Simulation summary

Within r2SCAN, Pt2AuIn2 (P4/mbm) is found to have a plasma frequency of 6.01 eV, a root-mean-square Fermi velocity of 8.78 ×10⁵ m/s, an electrical resistivity times electron MFP of 12.6 ×10⁻¹⁶ Ω m², a plasma frequency along the direction where it is lowest of 5.74 eV, a ħω_p (max) of 6.53 eV and a figure of merit ρλ along the optimal transport axis of 10.5 ×10⁻¹⁶ Ω m².
LaMg2Ru (Cmcm) was studied in r2SCAN, where its plasma frequency equals 2.96 eV, its root-mean-square Fermi velocity equals 3.17 ×10⁵ m/s, its electrical resistivity times electron MFP equals 20.2 ×10⁻¹⁶ Ω m², its plasma frequency along the direction where it is lowest equals 2.50 eV, its ħω_p (max) equals 3.29 eV and its figure of merit ρλ along the optimal transport axis equals 16.7 ×10⁻¹⁶ Ω m².
Sr2Ir2Al (C2/c) was studied in r2SCAN, where its plasma frequency equals 2.70 eV, its root-mean-square Fermi velocity equals 4.02 ×10⁵ m/s, its electrical resistivity times electron MFP equals 28.5 ×10⁻¹⁶ Ω m², its plasma frequency along the direction where it is lowest equals 2.32 eV, its ħω_p (max) equals 3.02 eV and its figure of merit ρλ along the optimal transport axis equals 25.6 ×10⁻¹⁶ Ω m².
Within r2SCAN+rVV10, Sr3Au4Bi2 (C2/m) is found to have a plasma frequency of 3.09 eV, a root-mean-square Fermi velocity of 5.96 ×10⁵ m/s, an electrical resistivity times electron MFP of 34.0 ×10⁻¹⁶ Ω m², a plasma frequency along the direction where it is lowest of 0.66 eV, a ħω_p (max) of 4.34 eV and a figure of merit ρλ along the optimal transport axis of 18.5 ×10⁻¹⁶ Ω m².
Within r2SCAN, La2NiRh (Amm2) is found to have a plasma frequency of 4.33 eV, a root-mean-square Fermi velocity of 5.41 ×10⁵ m/s, an electrical resistivity times electron MFP of 14.6 ×10⁻¹⁶ Ω m², a plasma frequency along the direction where it is lowest of 3.56 eV, a ħω_p (max) of 4.75 eV and a figure of merit ρλ along the optimal transport axis of 12.1 ×10⁻¹⁶ Ω m².
Within r2SCAN, Ca4PdPt2Ag (R-3m) is found to have a plasma frequency of 4.41 eV, a root-mean-square Fermi velocity of 8.05 ×10⁵ m/s, an electrical resistivity times electron MFP of 21.2 ×10⁻¹⁶ Ω m², a plasma frequency along the direction where it is lowest of 4.41 eV, a ħω_p (max) of 4.42 eV and a figure of merit ρλ along the optimal transport axis of 21.0 ×10⁻¹⁶ Ω m².
Within r2SCAN, ScZn3 (Pnma) is found to have a plasma frequency of 3.90 eV, a root-mean-square Fermi velocity of 4.75 ×10⁵ m/s, an electrical resistivity times electron MFP of 16.4 ×10⁻¹⁶ Ω m², a plasma frequency along the direction where it is lowest of 3.10 eV, a ħω_p (max) of 4.54 eV and a figure of merit ρλ along the optimal transport axis of 12.3 ×10⁻¹⁶ Ω m².
Within r2SCAN, Sc6Ni5Ge (Cmmm) is found to have a plasma frequency of 4.32 eV, a root-mean-square Fermi velocity of 4.18 ×10⁵ m/s, an electrical resistivity times electron MFP of 11.8 ×10⁻¹⁶ Ω m², a plasma frequency along the direction where it is lowest of 4.17 eV, a ħω_p (max) of 4.43 eV and a figure of merit ρλ along the optimal transport axis of 11.1 ×10⁻¹⁶ Ω m².
Mg9Ni4In11 (Cmmm) was studied in r2SCAN, where its plasma frequency equals 4.40 eV, its root-mean-square Fermi velocity equals 6.35 ×10⁵ m/s, its electrical resistivity times electron MFP equals 17.6 ×10⁻¹⁶ Ω m², its plasma frequency along the direction where it is lowest equals 3.97 eV, its ħω_p (max) equals 4.98 eV and its figure of merit ρλ along the optimal transport axis equals 14.8 ×10⁻¹⁶ Ω m².
Within r2SCAN, LaNi2Ga3 (P6/mmm) is found to have a plasma frequency of 5.16 eV, a root-mean-square Fermi velocity of 5.54 ×10⁵ m/s, an electrical resistivity times electron MFP of 11.0 ×10⁻¹⁶ Ω m², a plasma frequency along the direction where it is lowest of 4.86 eV, a ħω_p (max) of 5.30 eV and a figure of merit ρλ along the optimal transport axis of 10.3 ×10⁻¹⁶ Ω m².
Within r2SCAN, LaLuNi2Si4 (Amm2) is found to have a plasma frequency of 4.43 eV, a root-mean-square Fermi velocity of 6.03 ×10⁵ m/s, an electrical resistivity times electron MFP of 15.8 ×10⁻¹⁶ Ω m², a plasma frequency along the direction where it is lowest of 3.49 eV, a ħω_p (max) of 4.89 eV and a figure of merit ρλ along the optimal transport axis of 13.2 ×10⁻¹⁶ Ω m².
LaMgPd2Ga (I-4m2) was studied in r2SCAN, where its plasma frequency equals 4.85 eV, its root-mean-square Fermi velocity equals 5.87 ×10⁵ m/s, its electrical resistivity times electron MFP equals 12.7 ×10⁻¹⁶ Ω m², its plasma frequency along the direction where it is lowest equals 3.97 eV, its ħω_p (max) equals 5.24 eV and its figure of merit ρλ along the optimal transport axis equals 10.8 ×10⁻¹⁶ Ω m².